DFT results

baddeleyite-type hafnium oxide, Co_Hf, defect charge -2, spin moment 3 μB, concentration 1·10²⁰ cm⁻³, neglecting scattering by free electrons and holes by r2SCAN + T-matrix and Boltzmann transport (remark: this method missed its lab check on dopants that give free carriers; leaves out scattering by the defect's spin or reorientation; the host's anharmonic force constants fit less well than usual) => mean phonon-defect scattering rate from the mass change alone (1.5 THz) 0.48 ns⁻¹, mean phonon-defect scattering rate from the mass change alone (2 THz) 1.5 ns⁻¹, mean phonon-defect scattering rate from the mass change alone (3 THz) 9.6 ns⁻¹, mean phonon-defect scattering rate from the mass change alone (4 THz) 33 ns⁻¹, mean phonon-defect scattering rate from the mass change alone (6 THz) 47 ns⁻¹, mean phonon-defect scattering rate from the mass change alone (8 THz) 34 ns⁻¹
Ga2O3 in the amorphous state, reaction Ga-O + H2 → Ga-H + H-O of one molecule with one Ga-O bond, one site chosen for a low-lying TS, d(Ga–O) = 1.79 Å, ∠Ga–O–Ga = 103°, 4 O on the attacked Ga, 2 Ga on the leaving O by transition-state theory on r2SCAN+rVV10 (remark: not checked against measurements; a learned potential made the glass; other bonds change too; may be several orders of magnitude too high; the search is unsure in glasses with a metal; reducing the cations instead may be far more favourable; includes a lasting rearrangement of the glass; no tunnelling or back reaction) => log10 of the rate per bond in s⁻¹ (in equilibrium with the gas at 1 bar, 25 °C) -1.1
Ge(100)-(2×1), with one H on each dimer atom, etch step (*Ge)2(*GeH)Ge• + HCl(g) → (*Ge)2(*GeH)GeCl + H(g) (the dangling bond taking Cl from HCl), 1.28 nm² cell by transition-state theory on HSE06-D3(BJ)//r2SCAN+rVV10 with a ωB97M-V cluster correction (remark: r2SCAN+rVV10 missed its lab check on barriers; semilocal DFT tends to lower or remove radicals' barriers) => log10 of the rate of crossing the barrier in s⁻¹ (from the gas at 1 Torr, per free site, 25 °C) -12.5, log10 of the rate of crossing the barrier in s⁻¹ (from the gas at 1 Torr, per free site, 250 °C) -5.3, log10 of the rate of crossing the barrier in s⁻¹ (from the gas at 1 Torr, per free site, 600 °C) -1.2, log10 of the rate constant of crossing the barrier in s⁻¹ (from the adsorbed state, 25 °C) -6.7, log10 of the rate constant of crossing the barrier in s⁻¹ (from the adsorbed state, 250 °C) 1.9
amorphous Al2O3 on an amorphous InGa3Zn2O8 substrate, model's 10 O atoms bonded to four Al in the amorphous Al2O3 in a stack by PBEsol on HSE06 geometries (remark: atoms' shifts narrowly missed their lab check; one small model of the interface) => mean initial-state O 1s binding-energy shift (relative to the mean line inside the amorphous Al2O3) 0.47 eV, lowest initial-state O 1s binding-energy shift (relative to the mean line inside the amorphous Al2O3) -0.09 eV, highest initial-state O 1s binding-energy shift (relative to the mean line inside the amorphous Al2O3) 1.19 eV
bixbyite In2O3 (Ia-3), N on O's site, charge +3, C1 symmetry, local vibrational mode: the only one, mainly a stretch of O-N by RPBE at r2SCAN's lattice (remark: its lab check passed, but had no case like this) => harmonic wavenumber 1304 cm-1
hydroxylated monoclinic ZrO2(-111), with 4.5 bridging OH per nm², Cl atom (bonded to Al, and to Zr of the surface; accepting an H bond from O) of intact adsorbed AlMe2Cl, coverage 0.75 per nm² by HSE06 ΔSCF on r2SCAN+rVV10 geometries (remark: not checked against measurements; partly dissociated, with a bond stretched by over 18%; a bond of the surface opens) => core-level Cl 2p3/2 binding-energy shift (relative to Cl bonded to Al in gaseous AlMe2Cl) -2.64 eV
Ga vacancy near the interface of SiO2 on the polar faces of Al0.25Ga0.75N, 1.2 Å into Al0.25Ga0.75N from interface 2, N-face Al0.25Ga0.75N (000-1) / SiO2, 4-fold N coordination by TASK (remark: one site in one model; the defect moves or rebonds away from this site; not converged with the cell's size; an unsure charge correction; the same calculation in HSE06 missed its lab check) => transition level above valence band of Al0.25Ga0.75N (-2/-3) 1.76 eV
Pb substituting for Al at the Σ9 (221)[1-10] symmetric tilt grain boundary in fcc Al, uniaxial tensile strain along the GB normal at 0 K with fixed transverse dimensions, one lead atom per 0.48 nm² of GB, bicrystal of 80 sites, 5.6 Å wide at its narrowest, 14 Å between GBs, strain measured from the undoped bicrystal's length by r2SCAN (remark: not fully relaxed) => radius of the largest void, to the nearest nucleus (at 21% strain) 3.8 Å, largest lateral slip between neighbouring atoms (at 21% strain) 2.5 Å